barium ruthenium zinc nitride Ba2RuZnN (space group P4/mmm), F at the N position, 1 in 6 | r²SCAN | density of states N(E) averaged over approximately E_F ± 0.4 eV 0.523 states/eV per atom
Sc8As3Se4 (space group C2/m), Al at the As position (site 2 of 2), 1 in 6 | r²SCAN | density of states N(E) averaged over approximately E_F ± 0.4 eV 0.465 states/eV per atom
iridium indium oxide IrInO4 (space group P2/c), neutral missing In atom, 24-atom cell | rev-vdW-DF2 | density of states N(E) averaged over approximately E_F ± 0.4 eV 0.626 states/eV per atom
barium iridium germanide BaIrGe (space group P2_13) | r²SCAN | density of states N(E) averaged over approximately E_F ± 0.4 eV 0.581 states/eV per atom
Sc2As (space group P4/nmm) | TPSS | density of states N(E) averaged over approximately E_F ± 0.4 eV 0.764 states/eV per atom
gold aluminum germanide Au16Al7Ge (space group Fmmm), close pair | DFT-LDA | density of states N(E) averaged over approximately E_F ± 0.4 eV 0.245 states/eV per atom
intermetallic ZrRuAu2 (space group P4/mmm), neutral missing Zr atom, 32-atom cell | rMS-RPBEl (remark: doubtful) | density of states N(E) averaged over approximately E_F ± 0.4 eV 0.582 states/eV per atom
ScHfZrAl3 (space group Imm2) | OFR2 | density of states N(E) averaged over approximately E_F ± 0.4 eV 0.738 states/eV per atom
intermetallic Mg3LaAl8 (space group P3), neutral missing Al atom (site 1 of 4), 36-atom cell | r²SCAN+SOC | density of states N(E) averaged over approximately E_F ± 0.4 eV 0.421 states/eV per atom
intermetallic Au12AgIn3 (space group Amm2), neutral missing Au atom (site 2 of 6), 32-atom cell | HSE | density of states N(E) averaged over approximately E_F ± 0.4 eV 0.259 states/eV per atom
intermetallic Y4Pd3Cu (space group Pmm2), neutral Pd self-interstitial, 32-atom cell | HSE12s | density of states N(E) averaged over approximately E_F ± 0.4 eV 0.572 states/eV per atom
intermetallic LuPdSn (space group P31m), Sc at the Lu position, 1 in 9 | r²SCAN | density of states N(E) averaged over approximately E_F ± 0.4 eV 0.373 states/eV per atom
intermetallic MgGa (space group P-6m2) | r²SCAN | density of states N(E) averaged over approximately E_F ± 0.4 eV 0.323 states/eV per atom
Y2Cu4GaAl3 (space group P-4m2), Si substituting for Ga, 1 in 4 | r²SCAN+rVV10 | density of states N(E) averaged over approximately E_F ± 0.4 eV 0.433 states/eV per atom
intermetallic La2PtPd5 (space group Pbam), neutral La antisite on the Pd site (site 3 of 3), 32-atom cell | r²SCAN+SOC | density of states N(E) averaged over approximately E_F ± 0.4 eV 0.237 states/eV per atom
Sr2MgAg4Ga3 (space group P-4m2), neutral Mg-on-Ag antisite (site 1 of 3), 30-atom cell | GGA-PBEsol | density of states N(E) averaged over approximately E_F ± 0.4 eV 0.511 states/eV per atom
LiReO3 (space group R3c), neutral Li-on-Re antisite, 40-atom cell | HSE | density of states N(E) averaged over approximately E_F ± 0.4 eV 0.237 states/eV per atom
intermetallic Y2ZnSn (space group P-1) | GGA-PBEsol | density of states N(E) averaged over approximately E_F ± 0.4 eV 0.947 states/eV per atom
Co4PtNi3 (space group Pmma), neutral Co vacancy (site 2 of 2), 32-atom cell | HSE | density of states N(E) averaged over approximately E_F ± 0.4 eV 0.304 states/eV per atom | spin polarization around the Fermi energy -32.68 % | total spin magnetic moment of the cell 42.56 μ_B | largest on-site spin moment 2.301 μ_B
Ir3Ni3GeSi5 (space group Pmm2) | r²SCAN | density of states N(E) averaged over approximately E_F ± 0.4 eV 0.290 states/eV per atom
magnesium nickel arsenide Mg2Ni3As (space group P6_3/mmc), In at the Mg position, 1 in 12 | GGA-PBEsol | density of states N(E) averaged over approximately E_F ± 0.4 eV 0.518 states/eV per atom
ordered Ta0.375Nb0.625N (space group P-6m2), C at the N position (site 1 of 4), 12.5% C | LAK | density of states N(E) averaged over approximately E_F ± 0.4 eV 0.209 states/eV per atom
intermetallic HfPdIn (space group P31m), Sn at the In position, 1 in 9 | r²SCAN | density of states N(E) averaged over approximately E_F ± 0.4 eV 0.447 states/eV per atom
intermetallic Fe4Ir7Ni (space group P-3m1), Zn at the Fe position (site 2 of 2), 6.25% Zn | OFR2 (remark: doubtful) | density of states N(E) averaged over approximately E_F ± 0.4 eV 1.011 states/eV per atom | spin polarization around the Fermi energy 2.94 % | total spin magnetic moment of the cell 37.42 μ_B | largest on-site spin moment 2.609 μ_B